Computed values

At the rev-vdW-DF2 level, Si substituting for one Al atom at a depth of 5.5 Å in Al-terminated γ-TiAl(110) (planes indexed using the cell with four atoms) shows a z(Si) − z(top atoms of clean surface) of -5.56 angstrom, a Δr(Si) relative to the lattice site of 0.02 angstrom, a nearest Si–Ti separation of 2.78 angstrom, a nearest Si–Al separation of 2.79 angstrom, a Si Bader charge of -1.63 e and a maximum atomic displacement d_max in the host of 0.06 angstrom. At the r2SCAN-D4//ωB97X-D3(BJ) level, the gas-phase dissociative electron attachment e⁻ + ScCl3(NCMe) → ScCl2(NCMe)⁻ (rearranged) + Cl (NCMe: acetonitrile) (remark: not checked against measurements) shows a thermodynamic energy threshold E_thr at 0 K of 1.78 eV. According to binary-encounter-Bethe (BEB) theory on Hartree-Fock orbitals with an ωB97M-V threshold, gaseous CHF2O (name: difluoromethoxy radical) (remark: not checked against measurements) has a total ionization cross section at an incident electron energy of 200 eV of 4.49 Å², a total ionization cross section at an incident electron energy of 500 eV of 3.00 Å² and a total ionization cross section at an incident electron energy of 1000 eV of 1.92 Å². At the ωB97M-V/SMD//B3LYP-D4 with 12 explicit outer waters level, the aqueous equilibrium [MoOF(OH)3]⁻ + H2O ⇌ [MoOF(OH)4]²⁻ + H⁺ (remark: this method missed its lab check; the method's mean absolute error on like measurements is 1.6 log units) shows an acid ionization constant (pK_a) at 25 °C of 8.2 and a standard-state reaction Gibbs free energy (25 °C) of 46.7 kJ/mol. At the rev-vdW-DF2 level, SiF3I adsorbed on Mo/Si-terminated tetragonal MoSi2(110) (remark: this method missed its lab check on binding energies) shows a ΔG of adsorption at 200 °C and a pressure of 10 Pa, harmonic adsorbate model of 0.43 eV, a ΔG of adsorption at 300 °C and a pressure of 10 Pa, harmonic adsorbate model of 0.67 eV and a ΔG of adsorption at 400 °C and a pressure of 10 Pa, harmonic adsorbate model of 0.91 eV. According to HSE06+rVV10 on r2SCAN+rVV10 geometries, Mg adatom on free-standing O-doped 1H-WSe2 monolayer (one upper-face Se replaced by O) (remark: the same calculation in r2SCAN+rVV10 missed its lab check) has an E_ads at the most favorable site, referenced to the isolated atom, positive for binding of 0.87 eV, a saddle-point energy for permeation relative to the free atom of 3.76 eV, an energy of the most strongly bound site measured from the adatom state on the pristine sheet of -0.57 eV and a saddle-point energy for permeation through the sheet, relative to an adatom on the pristine sheet of 4.06 eV. At the harmonic transition-state theory on r2SCAN+rVV10//rev-vdW-DF2 level, the reaction CH2CHCCH* → CH2CHCC* + H* on Mo(321) (remark: the same calculation in rev-vdW-DF2 missed its lab check on barriers) shows a log10 of the forward rate constant in s⁻¹ at 200 °C of 5.5, a log10 of the forward rate constant in s⁻¹ at 300 °C of 6.9, a log10 of the forward rate constant in s⁻¹ at 400 °C of 7.9, a log10 of the backward rate constant in site⁻¹ s⁻¹ at 300 °C and unit coverages of 4.1 and a log10 of the probability of reaction per surface impingement from the gas at 300 °C of 0.0. At the scalar-relativistic r2SCAN level, an isolated pair of neutral H and Mg atoms (lowest electronic state found, the interaction energy over the bare nuclei's repulsion) (remark: not checked against measurements) shows a V(r)/[Z₁Z₂e²/(4πε₀r)] at a separation of 0.25 Å of 0.289, a V(r)/[Z₁Z₂e²/(4πε₀r)] at a separation of 0.3 Å of 0.234, a V(r)/[Z₁Z₂e²/(4πε₀r)] at a separation of 0.35 Å of 0.194, a V(r)/[Z₁Z₂e²/(4πε₀r)] at a separation of 0.4 Å of 0.165, a V(r)/[Z₁Z₂e²/(4πε₀r)] at a separation of 0.45 Å of 0.143 and a V(r)/[Z₁Z₂e²/(4πε₀r)] at a separation of 0.5 Å of 0.126. According to r2SCAN + Boltzmann transport, tetragonal YCo2B2 (I4/mmm, no. 139) (remark: this method missed its lab check) has an electrical resistivity due to phonon scattering at 673 K, current along a of 39.2 uOhm cm, a ρph along the c axis at 673 K of 26.3 uOhm cm and an average electrical resistivity over crystal directions at 673 K, phonon scattering only of 33.7 uOhm cm. At the r2SCAN+rVV10 level, a surface Si atom (bonded to 4 Ni and Si, and to F of the adsorbate; 0.1 Å above the adsorbate-free surface's top heavy atom; one of 2 alike) beside reacted XeF2 (split into Xe (on Ni) and 2 × F (on Si)) on pristine (010) facet of Pnma NiSi (smallest lattice constant b) (at a coverage of 0.89/nm²) (remark: the thin slab distorts; the surface is metastable, as it has a lower form; other products may be lower) shows a smallest bond length d(Si–Ni) of 2.28 angstrom, a longest Si-Ni bond distance of 2.44 angstrom, a silicon–silicon bond length of 2.47 angstrom and a Si(surface)-F(adsorbate) bond distance of 1.61 angstrom. According to HSE06 (partly with r2SCAN force constants) + T-matrix and Boltzmann transport, a substitutional P impurity at the Ga site in cubic GaSb (charge q = 0, n_def = 1×10²⁰ cm⁻³) (remark: the same calculation in r2SCAN missed its lab check; rough, as its electronic state depends on the k-points; the force constants are rough) has an average phonon-defect scattering rate at 0.5 THz due to force-constant changes only of 1.3 ns⁻¹, an average phonon-defect scattering rate at 1 THz due to force-constant changes only of 74 ns⁻¹, an average phonon-defect scattering rate at 1.5 THz due to force-constant changes only of 120 ns⁻¹, an average phonon-defect scattering rate at 2 THz due to force-constant changes only of 50 ns⁻¹ and an average phonon-defect scattering rate at 3 THz due to force-constant changes only of 12 ns⁻¹. According to r2SCAN+rVV10 + harmonic transition-state theory on rescaled rev-vdW-DF2 geometries and vibrations, diffusion of C toward the bulk at the Al/Ni-terminated NiAl(110) surface (1.4 C/nm², most stable site at depth ≤ 2.15 Å → most stable site at 2.15–4.3 Å depth) (remark: not checked against measurements; a whole plane shifted sideways, so it may depend on the slab's size) has a decadic logarithm of the 200 °C rate coefficient in s⁻¹ of 2.0, a decadic logarithm of the 300 °C rate coefficient in s⁻¹ of 3.9 and a decadic logarithm of the 400 °C rate coefficient in s⁻¹ of 5.3. At the HSE06 on r2SCAN geometries level, a Zn atom (bonded to 4 O; 2.10 Å from the defect) at an O vacancy (charge +2; the missing O was bonded to 1 Ga and 2 Zn; nearest metals Zn at 1.9 Å, Zn at 2.1 Å, Ga at 2.6 Å, Ga at 3.1 Å and Zn at 3.2 Å) in amorphous InGaZnO_x (In/Ga/Zn molar ratio 1/1/2) (remark: such values missed their lab check; a learned potential made the glass) shows a C_Q(⁶⁷Zn) of -22.2 MHz. At the transition-state theory on r2SCAN+rVV10 level, tetrakis(dimethylamido)hafnium adsorbed on hydroxylated monoclinic ZrO2 (-111) surface with a bridging OH density of 4.5 nm⁻² (supercell area 1.33 nm², p_gas = 10 Pa) (remark: not checked against measurements; includes a rearrangement of the surface) shows a log₁₀ of the equilibrium fractional surface coverage of the undissociated molecule at 250 °C, reactions excluded of 0.0. According to G0W0@r2SCAN + r2SCAN relaxation energies, Al in an interstitial position in monoclinic HfO2 (remark: a lower state may be missing; an unsure finite-size correction; the host's gap may be too narrow; the carriers probably lie mostly on the host's atoms; not converged with the cell's size; not checked against measurements) has a (3+/1+) transition level above the valence band of 4.65 eV. According to rev-vdW-DF2 with spin-orbit coupling, a 3-layer stack of α-In2Se3 (fourfold side down) in AbBcA BaAcB AbBcA stacking (stacking listed bottom to top, anions in uppercase) (remark: not checked against measurements; rough, as the gap is nearly or fully closed) has an average electrostatic potential at the atoms of layer 2 relative to those of layer 1 (layers numbered from the bottom) of -634.3 mV and an average electrostatic potential at the atoms of layer 3 relative to those of layer 2 (layers numbered from the bottom) of -589.9 mV. At the HSE06-D3(BJ) on r2SCAN+rVV10 geometries level, a 5-layer stack of WS2 in AbA BcB CaC BcB CbC stacking (stacking listed bottom to top, anions in uppercase) (remark: not checked against measurements) shows an electrostatic potential jump from the vacuum below to the vacuum above of -48.5 mV and an out-of-plane dipole moment per unit area P_2D (positive upward) of -0.429 pC/m. According to transition-state theory on rev-vdW-DF2//r2SCAN+rVV10, the reaction C2H2(g) → C2H2* (addition to dangling bonds; one C atom bonds to each site) at the two atoms of one dimer (bare Ge and bare Ge) on clean silicon (001) surface with a 2×1 reconstruction (2.36 nm² surface cell) (remark: r2SCAN+rVV10 missed its lab check on barriers) has a decadic logarithm of the rate per available site in 1/s, from the gas phase over the barrier, at 1 Torr and 400 °C of 4.5, a decadic logarithm of the rate per available site in 1/s, from the gas phase over the barrier, at 1 Torr and 600 °C of 4.1, a decadic logarithm of the rate per available site in 1/s, from the gas phase over the barrier, at 1 Torr and 800 °C of 3.9, a decadic logarithm of the rate per available site in 1/s, from the gas phase over the barrier, at 1 Torr and 1000 °C of 3.8, a lg(k/s⁻¹), adsorbed state → TS, at 400 °C of 10.4 and a lg(k/s⁻¹), adsorbed state → TS, at 600 °C of 10.7. At the transition-state theory on rev-vdW-DF2//r2SCAN+rVV10 level, the reaction [CH3O3S]* + Mo(CO)6 → [CH3O3S]Mo(CO)5* + CO at a full inhibitor layer of methanesulfonic acid (bound by MeSO3H + NH2* → CH3SO3* + NH3; 3.4 per nm²) on amorphous Si3N4 surface with 4.3 NH2 nm⁻² and 4.3 NH nm⁻² (supercell area 1.16 nm², p_gas = 10 Pa) (remark: not checked against measurements; its edge-sharing tetrahedra may be unusually reactive; one patch of a glass that a learned potential made; the slab has a lower form; with estimated vibrations) shows an Arrhenius parameter Ea for the rate constant from the adsorbed state at 250 °C of 1.34 eV, a decadic logarithm of the rate coefficient in s⁻¹ for reaction out of the adsorbed state at 250 °C of 0.0, a log10 of the backward rate constant (s⁻¹) at 250 °C of 10.4 and a log10 of the reactive sticking coefficient at 250 °C of -12.5. According to PBEsol on r2SCAN+rVV10 geometries, a free-standing (001) film of 12 cation layers cut from polar orthorhombic (Pca21) Hf0.5Zr0.5O2 (polar axis c, Hf and Zr in alternate planes, bare, faces named by its polarization as cut) (remark: not checked against measurements) has an energy of the uncleaved crystal above the bulk monoclinic phase (space group P21/c) of 55.8 meV per cation. According to scalar-relativistic r2SCAN, a single gas-phase pair of neutral Be and Si atoms (spin treatment: unrestricted, state: lowest found) has a mean-square total spin ⟨S²⟩ at a distance of 0.6 Å of 0.00, a mean-square total spin ⟨S²⟩ at a distance of 0.7 Å of 0.00, a mean-square total spin ⟨S²⟩ at a distance of 0.8 Å of 0.00, a mean-square total spin ⟨S²⟩ at a distance of 0.9 Å of 0.00, a mean-square total spin ⟨S²⟩ at a distance of 1 Å of 0.00 and a mean-square total spin ⟨S²⟩ at a distance of 1.1 Å of 0.00. At the DFT-r2SCAN level, an O atom (bonded to 2 In and 1 Zn; 2.88 Å from the defect) at interstitial H (charge -1; as H on metal; nearest metals Ga at 1.7 Å, In at 2.0 Å, In at 2.7 Å, Ga at 3.1 Å and Ga at 3.1 Å) in amorphous InGaZnO4 (cooled at 270 K/ps) (remark: not checked against measurements; a learned potential made the glass; usually not the lowest form at this charge; without the cell's charged background, about 0.2 eV higher per unit of positive charge; with the core hole its sign may differ) shows an initial-state contribution to the O 1s binding energy shift from the average over O atoms in the defect-free film of -0.74 eV and an initial-state ΔBE(O 1s) vs. the same atom without the defect of -0.23 eV. According to a collision-limit estimate on ωB97M-V//PBE0-D3(BJ), the gas-phase reaction Cu(iPrCp)2 → Cu(iPrCp) + iPrCp (remark: not checked against measurements; the functionals disagree widely) has an upper-limit estimate of log10(k∞ / s⁻¹) at T = 200 °C of -0.7, an upper-limit estimate of log10(k∞ / s⁻¹) at T = 300 °C of 3.1 and an upper-limit estimate of log10(k∞ / s⁻¹) at T = 400 °C of 5.7. At the PBE0-D3(BJ)//ωB97X-D3(BJ) level, the gas-phase ion-pair formation e⁻ + TiF3(NMe2) → TiF3⁻ + NMe2⁺ + e⁻ (remark: not checked against measurements; a ground state's spin is unsure; the ion is taken intact, though it has a lower isomer) shows a thermodynamic energy threshold E_thr at 0 K of 10.87 eV.